Calculated properties

crystal  space group  theory  elastic stiffness coefficient c11 [GPa]  elastic stiffness coefficient c12 [GPa]  elastic stiffness coefficient c13 [GPa]  elastic stiffness coefficient c33 [GPa]  elastic stiffness coefficient c44 [GPa]
Ba2Li3Se2Te2  I4/mmm  PET-OMAD-S (machine-learned potential)  62.62  5.72  16.09  45.11  -2.27